According to r2SCAN+rVV10, one H2O molecule in amorphous-phase InGaZnO4 (at the minimum-energy site of one simulation cell, centre 2.07 Å from the closest atom of the guest-free glass, closest contact H···O = 1.62 Å) (remark: not checked against measurements; a learned potential made the glass; for the intact gas, which may also react with the glass) has a solution energy (relative to the free gas, negative if bound) of -0.94 eV and a ΔZPE of dissolution of 0.12 eV.

At the RPBE on r2SCAN geometries level, a substitutional Mg impurity at the Sc site in cubic ScAl3 in Pm-3m (chemical potentials bounded by the elemental phases or spontaneous vacancy formation, competing compounds not considered) (remark: not checked against measurements) shows a heat of solution of bulk magnesium at the Al-rich limit of 0.33 eV and a heat of solution of bulk magnesium at the Sc-rich limit of 2.08 eV.

According to r2SCAN, a N interstitial defect in tetragonal Al2Cu in I4/mcm (N absorbed from N2 gas into its preferred site, coordinated to 4 Al) (remark: not checked against measurements) has a solution energy without ZPE correction of -1.46 eV and an E_sol (with ZPE) of -1.44 eV.

According to RPBE on rescaled r2SCAN geometries, interstitial C in Ta in Im-3m (most stable site, C next to 6 Ta, C taken from diamond) (remark: the same calculation in r2SCAN missed its lab check on heats of solution) has a solution energy without ZPE correction of -1.08 eV.

According to RPBE on rescaled r2SCAN geometries, O at a vacancy trap on the N sublattice of cubic TiN in Fm-3m (relative to the defect-free crystal, O adjacent to 6 Ti, H2O as O source and H2 as by-product, pure N as reservoir for the removed N) (remark: not checked against measurements) has a solution energy without ZPE correction of 0.73 eV and a zero-point-corrected dissolution energy (zero-point term from r²SCAN) of 0.51 eV.

According to RPBE on r2SCAN geometries, a substitutional Cu impurity at the O site in tetragonal IrO2 in P4_2/mnm (chemical potentials bounded by the elemental phases or spontaneous vacancy formation, competing compounds not considered) (remark: not checked against measurements; a structure wasn't relaxed in its final electronic state) has a heat of solution of bulk copper at the Ir-rich limit of 3.40 eV and a heat of solution of bulk copper at the O-rich limit of 4.32 eV.

According to r2SCAN, an Ta atom dissolved interstitially in amorphous Cu50Ta50 (relaxed from the largest voids, site-averaged) (remark: not checked against measurements; a learned potential made the glass) has an E_sol vs. bulk Ta of 0.88 eV.

According to r2SCAN on r2SCAN+rVV10 geometries, one CH4 molecule in borophosphosilicate glass with a 3:2:14 molar ratio of boron to phosphorus to silicon (model composition Si28B6P4O75) (at the minimum-energy site of one simulation cell, centre 3.03 Å from the closest atom of the guest-free glass, closest contact H···O = 2.47 Å) (remark: not checked against measurements; the glass is a bond-switching model) has a solution energy (relative to the free gas, negative if bound) of -0.05 eV.